beta-Ta2H (space group C222) by r2SCAN -> reflectance (450 nm) 48 %, reflectance (550 nm) 50 %, reflectance (633 nm) 49 %, reflectance (650 nm) 49 %
Y3MgIn4Te8 (space group R-3m) by r²SCAN+rVV10 -> reflectance (450 nm) 42 %, reflectance (550 nm) 38 %, reflectance (633 nm) 34 %, reflectance (650 nm) 34 %
tetragonal Ca2Ni4Ge3P (space group P4mm) by r2SCAN -> reflectance (450 nm) 42 %, reflectance (550 nm) 36 %, reflectance (633 nm) 37 %, reflectance (650 nm) 42 %
tetragonal TaNb5Rh2 (space group P-4m2) by r2SCAN -> reflectance (450 nm) 65 %, reflectance (550 nm) 67 %, reflectance (633 nm) 65 %, reflectance (650 nm) 66 %
orthorhombic CrAlGe (space group Fdd2) by r2SCAN -> reflectance (450 nm) 52 %, reflectance (550 nm) 48 %, reflectance (633 nm) 47 %, reflectance (650 nm) 47 %
tetragonal Pd7AsP2 (space group I4/mmm) by r2SCAN -> reflectance (450 nm) 48 %, reflectance (550 nm) 54 %, reflectance (633 nm) 56 %, reflectance (650 nm) 56 %
ZrVIr (space group Amm2) by r2SCAN -> reflectance (450 nm) 55 %, reflectance (550 nm) 58 %, reflectance (633 nm) 59 %, reflectance (650 nm) 59 %
tetragonal Sc4CSe3 (space group I4/mmm) by r2SCAN -> reflectance (450 nm) 29 %, reflectance (550 nm) 25 %, reflectance (633 nm) 22 %, reflectance (650 nm) 20 %
AuInAl (space group P4/nmm) by r2SCAN -> reflectance (450 nm) 64 %, reflectance (550 nm) 47 %, reflectance (633 nm) 45 %, reflectance (650 nm) 49 %
tetragonal BaLa4Ag5 (space group P4/mmm) by r2SCAN -> reflectance (450 nm) 43 %, reflectance (550 nm) 53 %, reflectance (633 nm) 46 %, reflectance (650 nm) 47 %
orthorhombic ScZr (space group Pnma) by r2SCAN -> reflectance (450 nm) 60 %, reflectance (550 nm) 55 %, reflectance (633 nm) 56 %, reflectance (650 nm) 56 %
HfCoNiCu (space group Pmmm) by r2SCAN -> reflectance (450 nm) 58 %, reflectance (550 nm) 63 %, reflectance (633 nm) 63 %, reflectance (650 nm) 62 %